First-principles data

Within DD-RSH-CAM, a Mo dopant on a Nb site in B-Nb2O5 (remark: less sure for a partly filled d or f shell; a charge may not be stable) is found to have a transition level below conduction band (-1/-2) of 1.00 eV, a transition level above valence band (-2/-3) of 4.56 eV and a transition level below conduction band (-2/-3) of 0.25 eV.
An O atom (bonded to 3 In and 1 Zn; 3.73 Å from the defect) at interstitial H (charge -1; as a hydroxyl; nearest metals In at 2.5 Å, Zn at 2.5 Å, In at 2.6 Å, In at 2.7 Å and In at 3.0 Å) in amorphous In-Zn oxide (In:Zn = 2:1) was studied in r²SCAN (remark: not checked against measurements; a learned potential made the glass; it may ionize in a larger cell; metals trap two of the electrons, and in HSE06 such forms are almost never as stable as charge +1; without the cell's charged background, about 0.2 eV higher per unit of positive charge; with the core hole its sign may differ), where its initial-state O 1s binding-energy shift (relative to its element's mean in the defect-free film) equals 0.24 eV and its initial-state O 1s binding-energy shift (relative to the same atom without the defect) equals -0.01 eV.
Within r²SCAN, a Ga atom (bonded to 4 O at 1.80 to 1.87 Å) in amorphous gallium zinc oxide with an atomic Ga:Zn ratio of 5:1 (defect-free quenched configuration #6) (remark: such values missed their lab check; a learned potential made the glass) is found to have a quadrupole coupling C_Q of ⁷¹Ga of -15.7 MHz and a field-gradient asymmetry η of 0.84.
An O atom (bonded to 3 In at 2.06 to 2.16 Å) in am-In2O3 (defect-free quenched configuration #5) was studied in HSE06 on r²SCAN geometries (remark: such values missed their lab check; a learned potential made the glass), where its quadrupole coupling C_Q of ¹⁷O equals 4.94 MHz.
Within HSE, Cd on Ga's site next to Cd on Ga's site in wurtzite GaN (P63mc) (charge +1, spin 3/2, about C1 symmetry, nucleus: N with 2 Ga at 1.90 to 1.91 Å and 2 Cd at 2.14 to 2.17 Å, with the most spin) is found to have an isotropic ¹⁴N hyperfine coupling a of 5.84 MHz, an axial ¹⁴N hyperfine coupling b (A∥ = a + 2b) of 8.12 MHz, a quadrupole coupling eQVzz/h of ¹⁴N of 3.51 MHz, a field-gradient asymmetry η of 0.28, a net spin on the atom (in its Voronoi cell) of 0.566 electrons and a net s spin on the atom (in its PAW sphere) of 0.014 electrons.
Within r²SCAN ΔSCF on r²SCAN+rVV10 geometries, a C atom (in C2H6N; bonded to 3 H and N; one of 2 alike) of reacted ZrCp(NMe2)3 (split into C9H17FN2Zr (with F from the slab, on F) and C2H6N (on Si)) on F–Si(100)(2×1) with one Si–F bond per dimer atom (adsorbate coverage of 0.85 per nm²) (remark: not checked against measurements; other products may be lower) is found to have a core-level C 1s binding-energy shift (relative to C bonded to 3 H and N in gaseous ZrCp(NMe2)3) of 0.21 eV, an initial-state part of the C 1s shift (relative to C bonded to 3 H and N in gaseous ZrCp(NMe2)3) of 1.52 eV and a final-state (screening) part of the C 1s shift (relative to C bonded to 3 H and N in gaseous ZrCp(NMe2)3) of -1.31 eV.
An In atom (bonded to 5 O and 1 H; to 6 O without the defect; 2.17 Å from the defect) at an O vacancy holding one H (charge +1; as H on metal; the missing O was bonded to 1 In, 1 Ga and 1 Zn; nearest metals Ga at 1.9 Å, Zn at 1.9 Å, In at 2.2 Å, Ga at 3.5 Å and Ga at 3.5 Å) in amorphous InGaZnO4 cooled from the melt at 3 K/ps was studied in r²SCAN (remark: not checked against measurements; a learned potential made the glass; without the cell's charged background, about 0.2 eV higher per unit of positive charge; with the core hole its sign may differ), where its initial-state In 1s binding-energy shift (relative to its element's mean in the defect-free film) equals 0.56 eV and its initial-state In 1s binding-energy shift (relative to the same atom without the defect) equals 0.44 eV.
A surface Al atom (bonded to 3 O, and to S of the adsorbate; 0.2 Å below the adsorbate-free surface's top heavy atom) beside intact adsorbed EtSH on clean a-Al2O3 slab (adsorbate coverage of 0.90 per nm²) was studied in HSE06 ΔSCF on r²SCAN+rVV10 geometries (remark: its lab check passed, but had no case like this; one small patch, and a learned potential made the glass; at best metastable, as a reacted form is lower), where its core-level Al 2p3/2 binding-energy shift (relative to the substrate's own line) equals -0.67 eV.
MoF6 on the clean bixbyite Y2O3(111) surface (intact molecule, surface coverage 0.52 nm^-2) was studied in RPBE-D3//r²SCAN+rVV10 (remark: not checked against measurements; at best metastable, as a reacted form is lower in r2SCAN+rVV10), where its adsorption energy (negative if bound) equals -2.64 eV.
A Ga atom (bonded to 4 O; to 5 O without the defect; 2.22 Å from the defect) at interstitial H (charge -1; as H on metal; nearest metals In at 1.8 Å, Ga at 2.2 Å, Ga at 2.5 Å, Ga at 2.7 Å and In at 2.8 Å) in amorphous In-Ga-Zn oxide (In:Ga:Zn = 1:4:1) was studied in r²SCAN (remark: not checked against measurements; a learned potential made the glass; usually not the lowest form at this charge; includes a lasting rearrangement of the glass; without the cell's charged background, about 0.2 eV higher per unit of positive charge; with the core hole its sign may differ), where its initial-state Ga 1s binding-energy shift (relative to its element's mean in the defect-free film) equals 0.26 eV and its initial-state Ga 1s binding-energy shift (relative to the same atom without the defect) equals 0.33 eV.
Within r²SCAN, an extra Ge atom in amorphous La2O3 (charge +3, mean over cells' lowest sites) (remark: a learned potential made the glass; an electronic state is unsure) is found to have a Bader charge of Ge of 1.69 e and a net spin moment of 1 μB.
Within r²SCAN+rVV10, Au_4 on clean RuO2(110) (most stable cluster geometry obtained, surface reaction not included) (remark: this method missed its lab check; the slab's magnetism may be an artefact) is found to have a binding energy per atom against isolated adatoms (positive if bound) of 1.02 eV, an energy to detach one atom as an isolated adatom of 1.36 eV, an energy per atom relative to the bulk metal of 0.92 eV, a binding energy per atom against free atoms (positive if bound) of 2.90 eV and an energy to split into adsorbed clusters of 2 and 2 atoms of 0.63 eV.
C_O-H complex near the a-Al2O3/a-In3GaZn2O8 interface (2.3 Å into the a-In3GaZn2O8 from interface 1) was studied in HSE (remark: one site in one model; this method missed its lab check), where its isotropic C-13 hyperfine coupling of the atom with the most spin (charge state 0) equals 61.4 MHz.
A Ga atom (neighbours O at 1.86, 1.91 and 1.96 Å; nearest metal In at 3.08 Å; 1.82 Å from the defect) with the most spin in its sphere at an O vacancy with one H 3.7 Å away (charge 0; as H on metal; the missing O was bonded to 3 Ga; the metals nearest to the vacant site are Ga at 1.8 Å, Ga at 1.9 Å, In at 2.7 Å, Ga at 2.9 Å and Ga at 3.8 Å) in amorphous indium gallium oxide with an atomic In:Ga ratio of 1:2 was studied in HSE06 on r²SCAN geometries (remark: a learned potential made the glass; this form is never the stable one in HSE06), where its net s spin on the atom (in its PAW sphere) equals 0.138 electrons, its net p spin on the atom (in its PAW sphere) equals 0.104 electrons and its net d spin on the atom (in its PAW sphere) equals 0.004 electrons.
CH3C(CH3)CH3* dissociation to CH3C(CH2)CH3* + H* on the HfN(100) surface exposing both Hf and N was studied in r²SCAN+rVV10//rev-vdW-DF2 (remark: not checked against measurements), where its reaction energy (each species adsorbed separately) equals 0.04 eV.
Within LAK on r²SCAN geometries, tellurium-doped GaSb (F-43m) with a dopant concentration of 5.5×10²⁰ atoms/cm³ (3.12% of the antimony replaced) (without spin-orbit coupling, r2SCAN+rVV10 cell size and shape kept as before doping, periodically spaced neutral dopants) (remark: not checked against measurements) is found to have a band velocity relative to the undoped band's (corrected for the array's band folding, at the Fermi surface) of 0.97, a spectral weight kept by the unfolded band (at the Fermi surface) of 91 %, a share of the band on Te (at the Fermi surface) of 3.7 % and a share of the band on the replaced atom before doping (at the Fermi surface) of 1.6 %.
Within r²SCAN, Nb at the coincidence interface of Cu(111) with bcc Ta(110) (one solute atom per 0.78 nm², matched at 14:10 surface cells, rotated by 10.2°, Ta strained by 3.1% and -2.7%) (remark: this method missed its lab check; an idealized interface, with no sites tried inside the Ta; the conductor would break within itself first) is found to have a Rice-Wang change in the work of separation per solute atom (negative if embrittling) (solute on the Ta fracture surface) of 0.75 eV and a change in the work of separation per area (solute on the Ta fracture surface) of 0.16 J/m².
hexagonal Co (P63/mmc, No. 194) (uniaxial tension along [0001] superimposed on a constant hydrostatic tensile stress of 2 GPa, other stress components relaxed, stress and strain relative to the hydrostatic state) was studied in GGA-PBEsol, where its distance between the Co-Co neighbours that the load stretches most (at 0% tensile strain) equals 2.446 Å, its distance between the Co-Co neighbours that the load stretches most (at 1% tensile strain) equals 2.461 Å, its distance between the Co-Co neighbours that the load stretches most (at 2.5% tensile strain) equals 2.483 Å, its distance between the Co-Co neighbours that the load stretches most (at 5% tensile strain) equals 2.521 Å, its distance between the Co-Co neighbours that the load stretches most (at 7.5% tensile strain) equals 2.559 Å and its distance between the Co-Co neighbours that the load stretches most (at 10% tensile strain) equals 2.598 Å.
Within HSE06 on r²SCAN geometries, an In atom (bonded to 6 O at 2.10 to 2.47 Å) in amorphous 2:3:1 indium-gallium-zinc oxide (defect-free quenched configuration #8) (remark: such values missed their lab check, which had only other elements; a learned potential made the glass) is found to have a quadrupole coupling C_Q of ¹¹⁵In of 237 MHz.
zincblende Zn0.67Mg0.33O with 2.08% Ce and 2.08% charge-compensating vacancies on the cation sublattice (relaxed lattice parameters and positions (zero stress), one Zn30Mg16CeO48 SQS, no configurational averaging) was studied in r²SCAN+rVV10 (remark: not checked against measurements), where its lattice constant a equals 4.544 Å.
cubic BN (F-43m) doped with Si on 3.12% of the N sites (2.7×10²¹ cm⁻³) (neutral impurities periodically arranged on sites of 3m symmetry, undoped crystal's r2SCAN cell dimensions, no spin-orbit interaction) was studied in HSE06 on r²SCAN geometries (remark: not checked against measurements; another form is close in energy, and other methods may prefer it), where its calculated mean energy of the second-lowest minority-spin Si p level in the gap (above the valence band edge) equals 3.64 eV, its calculated bottom of the second-lowest minority-spin Si p level in the gap (above the valence band edge) equals 3.49 eV, its calculated top of the second-lowest minority-spin Si p level in the gap (above the valence band edge) equals 3.91 eV, its filling of the second-lowest minority-spin Si p level in the gap equals 0.0 % and its share on Si of the second-lowest minority-spin Si p level in the gap equals 28 %.
Within r²SCAN, a dangling bond on an In atom bonded to two P and one O, close to the interface of In-terminated InP(001) with Al2O3 (0.4 Å into the InP from interface 2, the lower cation-terminated (001) face of InP against Al2O3, total charge 0, reaction: In-H + H′2 → In-H′ + HH′) (remark: one path at one site in one model; the products have a lower arrangement; only H's modes are counted; not checked against measurements) is found to have a zero-point correction to the forward barrier (with hydrogen) of -0.016 eV, a zero-point correction to the forward barrier (with deuterium) of -0.011 eV, a zero-point correction to the reverse barrier (with hydrogen) of -0.040 eV, a zero-point correction to the reverse barrier (with deuterium) of -0.029 eV, a zero-point correction to the reaction energy (with hydrogen) of 0.025 eV and a zero-point correction to the reaction energy (with deuterium) of 0.017 eV.
The complex formed by a Lu dopant on a Hf site and a Zr dopant on a Hf site in baddeleyite-type HfO2 (charge 0, spin 1/2, about C1 symmetry, nucleus: Lu with 7 O at 2.14 to 2.33 Å, part of the defect, 2.25 Å from the atom with the most spin) was studied in HSE (remark: the isotropic part lacks core polarization), where its isotropic ¹⁷⁵Lu hyperfine coupling a equals -32.5 MHz and its axial ¹⁷⁵Lu hyperfine coupling b (A∥ = a + 2b) equals -1.05 MHz.
A suspended (111)-oriented film, 1.04 nm in thickness, of cubic Al2Au (Fm-3m, No. 225) (9 atomic layers thick, terminated on each side by Al 0.87 Å above the next Au plane before relaxation, current in the [10-1] direction at 300 K) was studied in PBEsol + non-self-consistent spin-orbit coupling on rescaled r²SCAN geometries (remark: not checked against measurements), where its ballistic conductance per width equals 8.67 G₀/nm, its ballistic conductance per cross-sectional area equals 0.646 ×10¹⁵ S/m², its ratio to the bulk's ballistic conductance per area equals 0.971 and its ratio to the bulk's conductivity (at the same constant relaxation time) equals 0.584.
The etch step (*O)SiF3 + HCl(g) → *OH + SiClF3(g) (HCl breaking the last Si-O back bond; once the site has reacted with 2 HF; the site also has a dative bond to *NH2) on a-Si2N2O with coverages of 1.7 nm⁻² for NH2, 3.4 nm⁻² for OH and 3.4 nm⁻² for NH (Si site (starting bonds F 1.64, F 1.64, F 1.67, N 1.75, O 1.77 Å) whose 1.77 Å bond is broken, cell area 1.18 nm²) was studied in r²SCAN+rVV10 (remark: this method missed its lab check on barriers; a higher saddle may lie on the way; a proton is already shared or passed in the adsorbed state; its edge-sharing tetrahedra may be unusually reactive; one patch of a glass that a learned potential made; one site of one small amorphous model; other bonds change too; the reference surface relaxed to a lower form; the surface is metastable, as it has a lower form), where its activation barrier (from the adsorbed state) equals 2.94 eV.
a slab model of the monoclinic HfO2 (111) surface (P21/c, free-standing, 6 cation layers) (no surface passivation, Y incorporated on Hf sites of the second cation layer from the top, 2 per 49 Å² cell along with 1 oxygen vacancy) was studied in r²SCAN+rVV10 (remark: not checked against measurements), where its mean effective coordination number of Y equals 6.5, its mean bond length of Y equals 2.285 Å, its mean Bader charge of Y equals 2.25 e, its shortest distance from Y to Y equals 3.51 Å, its shortest distance from Y to O vacancy equals 3.51 Å and its mean change in the bond vectors far from the dopants equals 0.03 Å.
Within LAK ΔSCF on r²SCAN geometries, a Zn atom (neighbours O at 1.86, 1.92, 1.98 and 1.99 Å; nearest metal Zn at 2.98 Å; 2.44 Å from the defect) at interstitial H (charge +1; as a hydroxyl; nearest metals Zn at 2.4 Å, Zn at 2.4 Å, Zn at 2.5 Å, Ga at 2.6 Å and Zn at 2.6 Å) in amorphous In-Ga-Zn oxide (In:Ga:Zn = 1:3:6) (remark: not checked against measurements; a learned potential made the glass; without the cell's charged background, about 0.2 eV higher per unit of positive charge) is found to have a core-level Zn 2p binding-energy shift (relative to its element's mean in the defect-free film) of -0.29 eV.
Within RPBE on rescaled r²SCAN geometries, a suspended (0001)-oriented film, 0.93 nm in thickness, of hexagonal Ti (P63/mmc, No. 194) (thickness of 4 atomic planes) (remark: not checked against measurements; the relaxation wasn't fully converged) is found to have an excess energy over the bulk crystal (0 K) of 0.426 eV/atom and an excess energy per nominal surface area (0 K) of 1.79 J/m².
Within transition-state theory on PBEsol with r²SCAN+rVV10's prefactor, Ag adatom on monolayer WSe2, biaxial tensile strain ε = 3%, single-adatom limit (remark: the same calculation in r2SCAN+rVV10 missed its lab check on barriers) is found to have a rate per path of hopping in the easiest direction (25 °C) of 3.7e+10 s⁻¹.
Within HSE, interstitial O near the interface of Al2O3 on cation-terminated In0.5Ga0.5As(001) (0.7 Å into the In0.5Ga0.5As from interface 2, the lower cation-terminated (001) face of In0.5Ga0.5As against Al2O3, bonded to 1 Al + 1 Ga + 1 In at charge 0, bonded to 1 Al + 1 Ga at charge -2) (remark: one site in one model; the defect moves or rebonds away from this site) is found to have a net spin moment (charge state -2) of 0.00 μB, a length of the O atom's shortest bond, to Al (charge state -2) of 1.711 Å and an intrinsic atomic orbital (IAO) charge of the O atom (charge state -2) of -0.87 e.
Within LDA on r²SCAN+rVV10 geometries, a free-standing (111) film of 5 cation layers cut from polar orthorhombic (Pca21) ZrO2 (polar axis c, with 1 × (3 O replaced by 2 N) on each face per 46 Å² cell) (remark: not checked against measurements) is found to have a vacuum level at the polarization's positive face minus that at its negative face of -0.96 eV.
Within r²SCAN, an O atom (bonded to 2 In and 2 Zn; 2.72 Å from the defect) at interstitial H (charge -1; as a hydroxyl; nearest metals Ga at 2.3 Å, Zn at 2.5 Å, In at 2.6 Å, In at 2.8 Å and Zn at 2.8 Å) in amorphous 3:1:2 indium-gallium-zinc oxide (remark: such values missed their lab check; a learned potential made the glass; it may ionize in a larger cell; metals trap two of the electrons, and in HSE06 such forms are almost never as stable as charge +1) is found to have a quadrupole coupling C_Q of ¹⁷O of -2.22 MHz and a field-gradient asymmetry η of 0.73.